Computed values

r²SCAN+rVV10 run on RbNa2HoBr6 [C2] (remark: 4f moments left out) finished: magnetic moment = 0.00 μB/atom
DFT-PBE run on Sc4Ni7Si6 [Im-3m] finished: density = 5.36 g/cm³, energy above competing phases = 41 meV/atom, cohesive energy = 5.31 eV/atom, states at Fermi level = 0.74 per eV per atom
r²SCAN+rVV10 run on Ta2CCl2 [R-3m, No. 166] finished: density = 8.74 g/cm³, cohesive energy = 6.54 eV/atom, states at Fermi level = 0.31 per eV per atom
DFT-r2SCAN run on ZrFeH3 [Cmcm, No. 63] finished: largest atomic moment = 1.23 μB, magnetisation = 0.00 T, size of the spin polarisation at Fermi level = 0.0 %, lead of parallel spins over the best other order = -40 meV per magnetic atom
DFT-r2SCAN run on U2NiC2 [I4/mmm, No. 139], NSP calculation finished: formation energy = -0.20 eV/atom
r²SCAN+U run on LiFeF4 [P-421m, No. 113] finished: largest atomic moment = 4.06 μB, magnetisation = 0.00 T, lead of parallel spins over the best other order = -68 meV per magnetic atom
DFT-r2SCAN run on Rb2PdP2 [Cmcm, No. 63] finished: density = 3.89 g/cm³, cohesive energy = 3.10 eV/atom
DFT-r2SCAN run on BaNi5Si3 [Cmcm, No. 63] finished: density = 6.52 g/cm³, energy above competing phases = -3 meV/atom, cohesive energy = 4.90 eV/atom, states at Fermi level = 0.46 per eV per atom
DFT-r2SCAN run on K3Pd(CN)3 [P-62m, No. 189] finished: volume = 21.7 Å³/atom
BEEF-vdW run on Eu2IBrF2 [P4mm, No. 99] (remark: the magnetic order is undecided) finished: largest atomic moment = 6.79 μB, magnetisation = 0.00 T, lead of parallel spins over the best other order = 0.0 meV per magnetic atom
DFT-HSE06 run on LiFe3O5 [P1, No. 1] finished: theoretical band gap = 3.98 eV
a learned potential run on Sc3AlO6 [Pna21, No. 33] finished: height above the crystal of the lowest other structure that a search finds, as a learned potential, and not DFT, relaxes both = -45 meV per atom
DFT-r2SCAN run on ZrSiSb [Cmcm, No. 63] finished: density = 6.45 g/cm³, energy above competing phases = 275 meV/atom, cohesive energy = 4.68 eV/atom, states at Fermi level = 0.46 per eV per atom
DFT-r2SCAN run on CeIr3B2 [P6/mmm, No. 191] (remark: the magnetic order is undecided) finished: largest atomic moment = 0.86 μB, magnetisation = 0.12 T, size of the spin polarisation at Fermi level = 14 %, lead of parallel spins over the best other order = 1 meV per magnetic atom
DFT-PBE run on Ni2TaGa [Fm-3m, No. 225] finished: density = 11.42 g/cm³, energy above competing phases = 5 meV/atom, cohesive energy = 5.42 eV/atom, states at Fermi level = 0.52 per eV per atom
DFT-HSE06 run on K6BeSi8 [Pa-3, No. 205] finished: theoretical least direct gap = 2.29 eV
r²SCAN+U run on AlMoO3 [R32, No. 155] finished: volume = 10.3 Å³/atom
r²SCANh run on Ra2ZrTiO6 [Amm2, No. 38] finished: theoretical least direct gap = 4.50 eV, density = 7.84 g/cm³
DFT-PBEsol run on CsZr2Se6 [Immm] finished: volume = 26.0 Å³/atom
r²SCAN+rVV10 run on Cs2BaSrBi2 [P4/nmm, No. 129] finished: magnetic moment = 0.00 μB/atom
DFT-r2SCAN run on ThPdSn [P63mc, No. 186] finished: theoretical least direct gap = 0.47 eV
r²SCAN+rVV10 run on Pb2XeI2F2 [I4/mmm, No. 139] finished: formation energy = -1.46 eV/atom
DFT-r2SCAN run on ZrCoRuAl [P42/mmc, No. 131] finished: largest atomic moment = 0.95 μB, magnetisation = 0.00 T, size of the spin polarisation at Fermi level = 0.0 %, lead of parallel spins over the best other order = -25 meV per magnetic atom
r²SCAN+U run on Fe2O3 [P-3m1] finished: density = 4.90 g/cm³, energy above competing phases = 57 meV/atom [lab value: Fe2O3 (hematite, R-3c): density = 5.27 g/cm³ (298 K)]
DFT-PBE run on NiAs-type IrTe finished: density = 12.82 g/cm³, energy above competing phases = 311 meV/atom, cohesive energy = 4.77 eV/atom, states at Fermi level = 0.54 per eV per atom
DFT-r2SCAN run on AgGa2Te3I [Cm, No. 8] finished: formation energy = -0.39 eV/atom
an independent-particle absorption spectrum (r²SCAN+rVV10, shifted to HSE06's gap) run on LuCuS2 [Pnma, No. 62], gap: HSE06, wavelength: 589, thickness: 500 finished: theoretical height of the onset of absorption above the band gap = 0.36 eV, spread of the onset of absorption between polarisations = 0.12 eV, absorption coefficient at 589 nm = 0.00 per μm, limiting solar efficiency of a film 500 nm thick = 3.8 %, refractive index at 589 nm = 2.81, birefringence at 589 nm = 0.169
DFT-PBE run on Ti2Ta [P-3m1, No. 164] finished: magnetic moment = 0.00 μB/atom
r²SCAN+rVV10 run on BeAlReO6 [P1, No. 1] finished: magnetic moment = 0.00 μB/atom
r²SCAN+U run on CdFeF6 [C2, No. 5] finished: theoretical least direct gap = 0.33 eV
DFT-PBE run on Zr3Zn [Pm-3m, No. 221] finished: volume = 20.6 Å³/atom
DFT-r2SCAN run on TcNiSi [Pnma] finished: density = 8.47 g/cm³, cohesive energy = 5.68 eV/atom, states at Fermi level = 0.603 per eV per atom